{"formula": "Nb3AsP2", "sg": "Cm", "case": "Cm order with 42% unlike pairs", "xc": "DFT-PBE", "remark": "doubtful: it includes the strain energy of another functional's geometry", "energy relative to the Cm order with 25% unlike pairs [meV/atom]": 4.301}